Simulation summary

* ZrWSi$_2$ in #47, at 9 GPa: r2SCAN+rVV10 density of states N(E) averaged over approximately E$_F$ ± 0.2 eV 0.508 states/eV per atom, average electron speed at the Fermi level 5.825 10⁵ m/s
* CuCr2S2Te2 in Cm, -2.25% biaxial strain in the (100) plane: PBEsol volume per atom 19.2 Å3/atom
* AgCu$_2$Al in #216: r²SCAN density of states N(E) averaged over approximately E$_F$ ± 0.2 eV 0.251 states/eV per atom, average electron speed at the Fermi level 12.99 10⁵ m/s
* Mg$_2$AsI in #160, +3% (0001) biaxial strain: PBEsol lowest zone-center optical phonon frequency (negative if imaginary) 43.17 cm⁻¹
* Sc$_2$SeTe$_2$, sheet, uniaxially strained in-plane by +3%, normal to a shortest lattice vector, remaining dimensions unchanged: PBE VBM depth below vacuum 5.40 eV
* TaAsCl, sheet, +1.6% uniaxial strain along a shortest lattice vector: AM05 (remark: doubtful: the cells may differ in a second way, such as a distortion that only some of them made, so their differences needn't come from the stated change) work function Φ 4.96 eV
* Ti2GeSi3 in P2/c: r²SCAN unit cell dimension a 4.837 Å, unit-cell parameter b 8.326 Å, c 4.932 Å, crystal density 4.842 g/cm^3, mean NN distance 2.554 Å, angle between the a and c axes of the conventional cell 119.3 degrees
* ScIn$_3$C$_3$ in #194: PBE lowest zone-center optical phonon frequency (negative if imaginary) 36.00 cm⁻¹
* ScInN$_2$ in #166, uniaxial strain ∥ [1-100]: +4.5%: PBEsol volume per atom 12.3 Å3/atom
* In$_4$Al$_2$P$_3$Sb$_3$ in #8: HSE06 computed E$_g$ 0.81 eV
* Li$_2$SrNb$_2$O$_7$ in #139, +2% (001) biaxial strain: PBE computed min. direct gap 1.907 eV
* SiGe in #187: PBEsol lowest zone-center optical phonon frequency (negative if imaginary) 66.04 cm⁻¹